Calculated properties

[Sn(SO4)(OH)2(H2O)3](aq), octahedral, singlet, ligand bound by 1 sulfuryl O; ligand, in any protonation state: sulfate; ωB97M-V/SMD//B3LYP-D4 with no outer waters; Wiberg bond order from Sn to the ligand's sulfuryl O: 0.48; smallest Sn–O(hydroxide) Wiberg bond index (WBI): 0.66; maximum tin–hydroxide bond order (Wiberg): 0.67; minimum tin–water Wiberg bond index: 0.33; largest Sn–O(water) Wiberg bond index: 0.36